{"formula": "m-hafnium oxide", "case": "titanium–nitrogen complex (Ti_Hf–N_i), total magnetic moment 1 μB for q = -2 and 0 μB for q = -3, metastable configuration at q = -2", "xc": "DFT (r2SCAN)", "remark": "one charge is never the lowest (negative U); the same atoms are lower as another defect; such barriers missed their lab check, and real ones can be far lower", "classical electron capture barrier at charge -2 from the configuration coordinate diagram [eV]": 0.26, "Marcus-theory energy barrier to electron capture, initial charge -2 [eV]": 0.12}
{"formula": "alpha-alumina", "case": "lanthanum-for-aluminum substitution (La_Al), total magnetic moment 1 μB for q = +1 and 0 μB for q = 0", "xc": "hybrid DFT (HSE06)", "remark": "the carrier changes its orbital on the way; from an extrapolated curve; such barriers missed their lab check, and real ones can be far lower", "classical hole trapping barrier from configuration-coordinate potential energy curves, defect charge 0 before capture [eV]": 0.02}
{"formula": "diamond cubic silicon", "case": "gallium–chromium complex (Ga_Si–Cr_i), total magnetic moment 4 μB for q = +1 and 5 μB for q = 0", "xc": "hybrid DFT (HSE06)", "remark": "the carrier changes its orbital on the way; from an extrapolated curve; such barriers missed their lab check, and real ones can be far lower", "classical hole trapping barrier from configuration-coordinate potential energy curves, defect charge 0 before capture [eV]": 0.15}
{"formula": "rutile (titanium dioxide)", "case": "palladium-for-titanium substitution (Pd_Ti), total magnetic moment 2 μB for q = +2 and 1 μB for q = +1", "xc": "DD-r2SCAN", "remark": "the same atoms are lower as another defect; depends on the cell's size; from an extrapolated curve; such barriers missed their lab check, and real ones can be far lower", "classical electron capture barrier at charge +2 from the configuration coordinate diagram [eV]": 1.32, "Marcus-theory energy barrier to electron capture, initial charge +2 [eV]": 1.10}
{"formula": "bixbyite indium oxide", "case": "ruthenium-for-indium substitution (Ru_In), 6-fold O-coordinated In site, mean distance 2.18 Å, total magnetic moment 2 μB for q = +1 and 1 μB for q = 0", "xc": "DFT (r2SCAN)", "remark": "a real capture probably passes through an excited state; one charge would lose its carrier to a band; such barriers missed their lab check, and real ones can be far lower", "classical electron capture barrier at charge +1 from the configuration coordinate diagram [eV]": 0.34}